Computed values

Q: What does hybrid DFT (HSE06) give for gold on the rhodium site (Au(Rh)) in Pd13 Rh2 [P-1, No. 2] (1 in 4)?
A: The D(E) averaged from about 0.4 eV below to about 0.4 eV above EF is 0.637 states/eV per atom and the degree of spin polarisation around EF is -70.23 %.

Q: What does DFT (r2SCAN) give for Te2 Zr1 [C2/m, No. 12]?
A: The D(E) averaged from about 0.4 eV below to about 0.4 eV above EF is 0.317 states/eV per atom, the Voigt–Reuss–Hill shear modulus is 29.91 GPa, the E_Hill is 75.90 GPa, the ν_VRH is 0.269, the polycrystalline longitudinal sound velocity is 3.666 km/s and the transverse sound velocity vt of the polycrystalline aggregate is 2.062 km/s.